[r2SCAN+D3(BJ)-ATM] Ba3SrAg4Se6 in Cm (remark: doubtful: it includes the strain energy of another functional's geometry): mixing energy relative to Ba₂Ag₂Se₃ and Sr₂Ag₂Se₃ in the C2/m structure = -7.787 meV/atom
[DFT-PBEsol] Au₃RbSi in No. 160, +1.5% equibiaxial strain in (11-20): cell volume per atom = 23 Å³ per atom
[DFT-PBEsol] Sn₅Ge₄Si in No. 44, under +1.5% shear between [001] and [100] (remark: without LO-TO splitting): highest Γ-point phonon frequency = 329 cm-1
[vdW-DF-C09] PdTa₃ in No. 223: cell volume per atom = 17 Å³ per atom
[DFT (LDA)] Sn₂HgMgAs₃P in No. 1: cell volume per atom = 27 Å³ per atom
[PET-MAD-S 1.6 (machine-learned potential)] Bi₂CsF₇ in No. 65, [001] axis strained uniaxially by +0.75%: min. optical phonon freq. at Γ (imag. as negative) = -32.08 cm-1
[optB88-vdW] Cd₄STe₃ in No. 156: formation energy = -0.5 eV atom⁻¹
[SevenNet-0 (machine-learned potential)] Cd₄SSe₂Te in No. 8: G_VRH = 11.99 GPa, Hill Young's modulus E_H = 32.81 GPa, highest Γ-point phonon frequency of the simulation cell = 228.5 cm-1, Poisson's ratio (Voigt–Reuss–Hill average) = 0.368, longitudinal sound velocity v_l (polycrystalline) = 3.312 km/s, transverse wave speed c_T in a polycrystalline solid = 1.513 km/s